## amorphous SiO2 surface with 4.1 OH groups per square nanometer, reaction O-H* + SiHCl3 → O-SiCl3* + H2 (first ligand exchange), 1.45 nm² cell
transition-state theory on rev-vdW-DF2//r²SCAN+rVV10 results
remark: r2SCAN+rVV10 missed its lab check on barriers; one patch of a glass that a learned potential made
log_10 r for barrier crossing from the gas phase (r in s⁻¹ per unoccupied site, p = 1 Torr, T = 100 °C): -7.8
log_10 r for barrier crossing from the gas phase (r in s⁻¹ per unoccupied site, p = 1 Torr, T = 200 °C): -6.1
log_10 r for barrier crossing from the gas phase (r in s⁻¹ per unoccupied site, p = 1 Torr, T = 300 °C): -4.9
log_10 r for barrier crossing from the gas phase (r in s⁻¹ per unoccupied site, p = 1 Torr, T = 400 °C): -4.1
log10(k/s⁻¹) from the adsorbed state at 100 °C: -4.5
log10(k/s⁻¹) from the adsorbed state at 200 °C: -1.1

## Si(111) with a full layer of H, one on each top Si atom, etch step H(g) → H (on the site's own Si), with the surface's Si-Si (the named bond) parted, which frees SiH2(OH)2 (the first reaction of H• near the Si-Si back bond of (*Si)SiH(OH)2), 1.15 nm² cell
transition-state theory on HSE06-D3(BJ)//r²SCAN+rVV10 with a ωB97M-V cluster correction results
remark: r2SCAN+rVV10 missed its lab check on barriers; another bond may react more easily; semilocal DFT tends to lower or remove radicals' barriers
log10 of the pseudo-first-order rate constant in s⁻¹ per free site, from the gas at 1 Torr and 25 °C: -1.1
log10 of the pseudo-first-order rate constant in s⁻¹ per free site, from the gas at 1 Torr and 250 °C: 1.4
log10 of the pseudo-first-order rate constant in s⁻¹ per free site, from the gas at 1 Torr and 600 °C: 2.7